DFT results

With r²SCAN, we obtain for ZnO [P63mc] (wurtzite structure, under a constant hydrostatic pressure of 8 GPa, in tension along [2-1-10], other stresses relaxed, stress and strain counted from the hydrostatic state) an enthalpy change ΔH at a tensile strain of 13.1% of 48.2 meV atom⁻¹, an enthalpy change ΔH at a tensile strain of 13.8% of 52.0 meV atom⁻¹, an enthalpy change ΔH at a tensile strain of 15% of 59.6 meV atom⁻¹ and an enthalpy change ΔH at a tensile strain of 17.5% of 72.8 meV atom⁻¹.